First-principles data

[HSE06-D3(BJ)//r2SCAN+rVV10] α-AlF₃(011̄2) with an added AlF₃ monomer, reaction Al* + 3 F* + 3 Hacnac(g) → Al(acnac)3(g) + 3 HF(g) (acnac = 4-iminopent-2-en-2-olate) at the added Al atom (originally bonded to 5 F), cell area 1.92 nm² (remark: r2SCAN+rVV10 missed its lab check on which materials etch): ΔE_rxn per atom removed (overall reaction) = 2.74 eV
[PBE0-D3(BJ)/SMD//B3LYP-D4] breaking of the Ge–O bond of cluster Ge(GeH₃)₂(OH)–OGeH₃ (model of the native oxide on germanium) by OH⁻ ions in water, 1 M etchant, 3 more waters treated explicitly, associative channel (remark: this method missed its lab check; the change with temperature is unreliable): log10 k (Eyring, per bond, k in s⁻¹, 80 °C, 1 M etchant) = 4.9